Calculated properties

Mg1 O2 Sn1 (I4mm, no. 107), -0.5% biaxial strain in the (100) plane
functional: rVV10
remark: without LO-TO splitting
maximum zone-center phonon frequency (no LO-TO splitting): 554 cm-1

trititanium aluminide (Fmmm, no. 69)
functional: LDA
mean density of states in a window of roughly ±0.4 eV centred on EF: 1.129 states/eV per atom

Si6 V2 W1 (C222, no. 21)
functional: OFR2
mean density of states in a window of roughly ±0.2 eV centred on EF: 0.442 states/eV per atom

O7 Pb2 Sr1 Zr1 (C2, no. 5)
functional: SevenNet-l3i5 (machine-learned potential)
remark: without LO-TO splitting
maximum zone-center phonon frequency (no LO-TO splitting): 669 cm-1